r2SCAN meta-GGA gives interstitial Ni diffusion in TiB₂ (P6/mmm, #191) (remark: not checked against measurements; may not be converged with the cell's size) a transition-state solution energy of Ni, highest saddle, vs. elemental bulk Ni of 7.38 eV. RPBE on r²SCAN geometries predicts that interstitial Co diffusion in Nb (Im3̄m, #229) (remark: not checked against measurements) has a transition-state solution energy of Co, highest saddle, vs. elemental bulk Co of 2.02 eV. optB86b-vdW on r²SCAN geometries gives interstitial Cu diffusion in W (Pm3̄n, #223) (remark: not checked against measurements) a transition-state solution energy of Cu, highest saddle, vs. elemental bulk Cu of 6.30 eV. optB86b-vdW on r²SCAN geometries predicts that interstitial Zn diffusion in MoSi₂ (I4/mmm, #139) (remark: not checked against measurements; may not be converged with the cell's size) has a transition-state solution energy of Zn, highest saddle, vs. elemental bulk Zn of 6.82 eV. RPBE on r²SCAN geometries gives interstitial Co diffusion in Ta (Im3̄m, #229) (remark: not checked against measurements) a transition-state solution energy of Co, highest saddle, vs. elemental bulk Co of 2.44 eV. RPBE on r²SCAN geometries gives Cu migration by the interstitial mechanism in HfB2 (P6/mmm) (remark: not checked against measurements; may not be converged with the cell's size) a transition-state solution energy of Cu, highest saddle, vs. elemental bulk Cu of 9.87 eV. RPBE on r²SCAN geometries predicts that interstitial Mn diffusion in Ti (P6₃/mmc, #194) (remark: not checked against measurements) has a transition-state solution energy of Mn, highest saddle, vs. elemental bulk Mn of 1.50 eV. RPBE on r²SCAN geometries gives Au migration by the interstitial mechanism in WSi2 (I4/mmm) (remark: not checked against measurements; may not be converged with the cell's size) a transition-state solution energy of Au, highest saddle, vs. elemental bulk Au of 7.63 eV. RPBE on r²SCAN geometries gives Mo migration by the interstitial mechanism in ZrB2 (P6/mmm) (remark: not checked against measurements; may not be converged with the cell's size) a transition-state solution energy of Mo, highest saddle, vs. elemental bulk Mo of 13.39 eV.